Simulation summary

| compound | symmetry | method | isotropic shear modulus μ (Hill approximation) [GPa] | Hill-averaged Young's modulus [GPa] | elastic stiffness c11 [GPa] | elastic stiffness c12 [GPa] | elastic stiffness c13 [GPa] | elastic stiffness c33 [GPa] |
|---|---|---|---|---|---|---|---|---|
| Cd8 S1 Se3 Te4 | P3m1, No. 156 | SevenNet-0 (machine-learned potential) | 9.44 | 26.08 | 47.68 | 31.20 | 28.37 | 58.93 |